DFT results

- near-interface O vacancy complexed with 2 H atoms at o-Hf0.5Zr0.5O2(100)/a-Al2O3, 0.7 Å deep in a-Al2O3, measured from interface 1: DFT (r2SCAN) (remark: one site in one model; a lower structure may be missing; the passivant doesn't stay bonded at the defect; not checked against measurements) binding energy (positive if bound) relative to 2 free H atoms (Fermi level at the VBM of orthorhombic Hf0.5Zr0.5O2) 8.29 eV
- α-Al2O3, Au(Al) defect, total magnetic moment 1 μB for q = -1 and 0 μB for q = -2: HISS (remark: this method missed its lab check) transition level above valence band (-1/-2) 4.78 eV, transition level below conduction band (-1/-2) 4.67 eV
- ZrSi2 in Cmcm, no. 63, freestanding 0.99 nm (010) film, [001] transport at 300 K, 6 atomic layers, two Si-terminated surfaces with an as-cut outer Si–Zr interlayer distance of 2.14 Å: RPBE on rescaled r2SCAN geometries (remark: not checked against measurements) ballistic conductance per width 10.6 G₀/nm, ballistic conductance per cross-sectional area 0.821 ×10¹⁵ S/m², ratio to the bulk's ballistic conductance per area 2.16, ratio to the bulk's conductivity (at the same constant relaxation time) 1.47
- alpha-cristobalite SiO2 (101) surface carrying 4.9 × 10¹⁴ single silanols/cm², band of the symmetric C-H stretch of CH2 bonded to C and N (mixed with the symmetric C-H stretch of CH3 bonded to C; one mode per cell) at the reacting site after the step O-H* + SiMe3(NEt2) → O-SiMe2(NEt2)* + CH4, cell area 1.6 nm²: rev-vdW-DF2 (remark: the product may have lower forms) mean length of the stretching bonds 1.104 Å
- Nb2N in P-31m, no. 162, Bi dissolved, element-rich limits at μ_i = μ_i(pure element) or where a vacancy formation energy reaches zero, other compounds neglected: RPBE on r2SCAN geometries (remark: the same calculation in r2SCAN missed its lab check; this route is in doubt) equilibrium activation energy of diffusion by Nb vacancies, from its most stable site (Nb-rich) 5.10 eV, equilibrium activation energy of diffusion by Nb vacancies, from its most stable site (N-rich) 3.89 eV
- clean Cu(100), C atom (in C2H6N; bonded to 3 H and N; one of 2 alike) of reacted Sn(NMe2)4 (split into C6H18N3Sn (on Cu) and C2H6N (on Cu)), coverage = 0.99/nm2: r2SCAN+rVV10 (remark: other products may be lower) bond length C-H 1.10 Å, bond length C-N 1.46 Å, height above the adsorbate-free surface's top heavy atom 2.6 Å
- monoclinic ZrO2 in P21/c, Nb on Zr's site next to a vacancy of O, charge 0, spin 1/2, on the O site with 4 Zr at a mean 2.21 Å, about C1 symmetry, nucleus: Zr with 6 O at 2.03 to 2.31 Å, 3.35 Å from the atom with the most spin: DD-PBE0 on HSE06 geometries net spin on the atom (in its Voronoi cell) 0.000 electrons
- hydroxylated m-HfO2(-111), OH_t = 2.3 nm⁻² and OH_br = 2.3 nm⁻² (t = terminal, br = bridging), reaction O-SiH2(NHtBu)* + H2O → O-SiH2(OH)* + tBuNH2 (co-reactant's ligand exchange; following O-H* + SiH2(NHtBu)2 → O-SiH2(NHtBu)* + tBuNH2; the grafted Si is bonded to two O of the surface), 1.31 nm² surface cell: r2SCAN+rVV10 (remark: not checked against measurements) adsorption energy before reaction (negative if bound) -1.40 eV, reaction energy (from the separated reactants to the separated products, at the best site found) -0.53 eV
- 4H-SiC, Co(i) defect, 4H polytype, charge -1, atom: Si with 4 C at 1.88 to 1.95 Å and 1 Co at 2.22 Å, 2.2 Å from the defect: HSE06 ΔSCF on r2SCAN geometries (remark: such values missed their lab check; the frozen core may make Si's shifts 10 to 20% too large) core-level Si 2p binding-energy shift (relative to the same site in the perfect crystal) -0.53 eV, core-level Si 2p binding-energy shift (relative to the mean over Si's sites in the perfect crystal) -0.51 eV
- free-standing (001) slab of monoclinic (P21/c) ZrO2 with 6 cation layers, 2x1 cell, bare film, Ge-doped at 1 Zr sites, cell area 54 Å², dopants in the central layers: one-shot HSE06 on r2SCAN+rVV10 orbitals and geometries (remark: not checked against measurements; the doped film is only metastable) solution energy (taking up rutile GeO2 and giving off monoclinic ZrO2) 0.613 eV per Ge
- Al substituting for one W atom in the first layer of the W(100) surface: r2SCAN+rVV10 on rescaled rev-vdW-DF2 geometries (remark: the same calculation in rev-vdW-DF2 missed its lab check on pure metals) substitution energy (Al taken from solid Al, W returned to solid W) -1.39 eV, segregation energy (from the like site 4.6 Å deep, negative if this site is favored) -1.85 eV
- orthorhombic Hf0.5Zr0.5O2 between W(001) electrodes, O atom (bonded to 2 W at 2.05 to 2.18 Å and 2 Hf at 2.14 to 2.21 Å; 3.9 Å from the defect's centre; 1.6 Å into the orthorhombic Hf0.5Zr0.5O2 from the electrode's outer plane that the polarization points towards) at F on O's site (2.1 Å into the orthorhombic Hf0.5Zr0.5O2 from the electrode's outer plane that the polarization points towards) in a stack: PBEsol ΔSCF on r2SCAN geometries (remark: atoms' shifts narrowly missed their lab check; one small model of the interface) core-level O 1s binding-energy shift (relative to the same atom without the defect) 0.08 eV, initial-state part of the O 1s shift (relative to the same atom without the defect) 0.05 eV, final-state (screening) part of the O 1s shift (relative to the same atom without the defect) 0.03 eV
- S_O near the a-HfO2/monolayer WS2 interface, 0.7 Å into the amorphous HfO2 from interface 1, at a site bonded to 2 Hf, Fermi level at the VBM of monolayer WS2, against orthorhombic S8 and O2 molecules: HISS (remark: one site in one model; not checked against measurements) formation energy (charge +1) 2.39 eV, formation energy (charge 0) 2.76 eV
- orthorhombic Hf0.5Zr0.5O2(100) on amorphous SiO2, Hf atom (bonded to 6 O at 1.97 to 2.70 Å and 1 N at 2.05 Å; bonded to the added N; 1.3 Å into the orthorhombic Hf0.5Zr0.5O2 from the interface) at an O vacancy with added N (charge -1; 0.3 Å into the orthorhombic Hf0.5Zr0.5O2 from the interface) in a stack: r2SCAN ΔSCF on HSE06 geometries (remark: atoms' shifts narrowly missed their lab check; one small model of the interface; the alloy is an ordered stand-in; the frozen core made Hf's shifts 21% too large in test molecules) core-level Hf 4f binding-energy shift (relative to the mean line inside the orthorhombic Hf0.5Zr0.5O2 without the defect) -0.86 eV
- clean Ir(111), C atom (bonded to 3 H and C) of intact adsorbed HNEtMe, coverage = 0.98/nm2: r2SCAN+rVV10 shortest bond length C-H 1.09 Å, longest bond length C-H 1.10 Å, bond length C-C 1.51 Å, height above the adsorbate-free surface's top heavy atom 3.3 Å
- wurtzite AlN in P63mc, Ge on Al's site next to interstitial H, charge 0, Cs symmetry, local vibrational mode: the highest of 3, mainly a stretch of Ge-H: DFT (r2SCAN) share of the mode's kinetic energy (on the defect's H) 0.97, angle of the motion from the c axis (for the defect's H) 81 degrees
- a bilayer of GaSe-type Ga2SSe (S-Ga-Ga-Se from the bottom) in AbbA CbbC stacking, sites lettered from the bottom, anions in capitals: rev-vdW-DF2 (remark: not checked against measurements) valence band maximum relative to the vacuum above -5.623 eV, conduction band minimum relative to the vacuum above -4.062 eV
- rearranged OH-bearing amorphous Ta2O5 surface at an adsorbed HCl coverage of 0.8 nm⁻², 1.27 nm² surface cell: r2SCAN+rVV10 (remark: one patch of a glass that a learned potential made; the starting surface has a lower form) mean Bader charge (added H bonded to 1 O) 0.63 e, mean H-O bond length (added H bonded to 1 O) 0.966 Å
- formation of adsorbed H2O from Ru(OH)* and H*, leaving Ru*, on Al/Ru-terminated RuAl(110): rev-vdW-DF2 (remark: the saddle is only one stage's, and another may be higher; DFT didn't follow the whole path) Ru-O distance in the transition state (breaking bond) 2.06 Å, O-H distance in the transition state (forming bond) 1.34 Å, magnitude of the transition state's imaginary frequency (rigid slab) 1346 cm-1, net Bader charge on the adsorbate in the transition state -0.52 e, zero-point correction to the forward barrier -0.04 eV
- In at the Mo(110)/TiN(111) coincidence interface with N-terminated TiN, 1 solute per 0.98 nm², 14:13 surface unit cell match, twist angle 0.8°, TiN strain 0.2% and -2.7%: DFT (r2SCAN) (remark: this method missed its lab check; an idealized interface, with no sites tried inside the TiN; the fracture surfaces are metastable) Rice-Wang change in the work of separation per solute atom (negative if embrittling) (solute on the TiN fracture surface) -2.10 eV, change in the work of separation per area (solute on the TiN fracture surface) -0.34 J/m²
- cubic BN, Zn substitutional on B, charge +1, spin 1, about C3v symmetry, nucleus: B with 4 N at 1.56 to 1.57 Å, 2.78 Å from the atom with the most spin, mean of 6 alike: PBEsol on HSE06 geometries isotropic ¹¹B hyperfine coupling a -1.27 MHz, axial ¹¹B hyperfine coupling b (A∥ = a + 2b) 0.18 MHz, quadrupole coupling eQVzz/h of ¹¹B -0.08 MHz, net spin on the atom (in its Voronoi cell) -0.001 electrons
- As on Ga's site near the interface of Al2O3 on As-terminated GaAs(001), 8.1 Å into the GaAs from interface 2, the lower As-terminated (001) face of GaAs against Al2O3, at a site bonded to 4 As: hybrid DFT (HSE06) (remark: one site in one model; this method missed its lab check) transition level above valence band of GaAs (+2/+1) 0.34 eV, transition level below conduction band of GaAs (+2/+1) 0.91 eV, transition level above valence band of amorphous Al2O3 (+2/+1) 4.03 eV, transition level below conduction band of amorphous Al2O3 (+2/+1) 1.40 eV, transition level above valence band of GaAs (+1/0) 0.68 eV, transition level below conduction band of GaAs (+1/0) 0.57 eV
- Si0.5Ge0.5(100), with OH on each dimer's Si and H on its Ge, on alternate sides of the row, surface O atom (bonded to Si, and to In of the adsorbate; level with the adsorbate-free surface's top heavy atom) beside the adsorbed product of the step O-H* + InMe3 → O-InMe2* + CH4, coverage 0.82 per nm²: r2SCAN ΔSCF on r2SCAN+rVV10 geometries (remark: its lab check passed, but had no case like this; one random arrangement of the alloy; the product may have lower forms) core-level O 1s binding energy (from the vacuum level of the adsorbate-free surface, calibrated to one measured line) 534.29 eV
- In vacancy decorated with 2 H atoms near the amorphous HfO2/amorphous In2O3 interface, 0.8 Å deep in a-In2O3, measured from interface 1: hybrid DFT (HSE06) (remark: one site in one model; the carrier is trapped on other atoms nearby; not checked against measurements) binding energy (positive if bound) relative to 2 free H atoms (charge 0 before and after) 9.03 eV